Ti2Ga(0 0 1) [Cmcm] (t_film = 6.8 Å) was studied in HSE06, where its density of states within about 0.2 eV of the Fermi level equals 0.934 states/eV per atom.
Within PBEsol, Hg2NbF6(10-10) [P-31m] (t_film = 17.3 Å) is found to have a density of states within about 0.2 eV of the Fermi level of 0.119 states/eV per atom.
Y2PtAs2 [P63mc] was studied in r2SCAN, where its density of states within about 0.2 eV of the Fermi level equals 0.164 states/eV per atom.
Within LDA, MnFeSn4 [I422] is found to have a density of states within about 0.2 eV of the Fermi level of 0.664 states/eV per atom, a spin polarisation near the Fermi level of -40.38 % and a largest spin moment on one atom of 1.844 μB.